Formula, System, Theory, Remark, Result
an O vacancy near the interface of amorphous Al2O3 on amorphous InGaZn4O7, "0.7 Å into the amorphous Al2O3 from interface 1, at a site bonded to 2 Al + 1 Zn", HISS, one site in one model; a metastable level in HSE06; includes a wider rearrangement of the stack; the same calculation in HSE06 missed its lab check, transition level above valence band of amorphous InGaZn4O7 (+1/0) 3.10 eV
"missing O atom with H added, near the boundary of amorphous HfO2 on amorphous InGaZn4O7", "a-InGaZn4O7 side of interface 1, d = 0.6 Å", HISS, one site in one model; one charge is only metastable; the glass itself may hold the carrier; the passivant doesn't stay bonded at the defect; a nearby site is lower; a lower state of another sort isn't counted; includes a wider rearrangement of the stack; its depth differs with its charge; the same calculation in HSE06 missed its lab check, transition level above valence band of amorphous InGaZn4O7 (+3/+1) 3.91 eV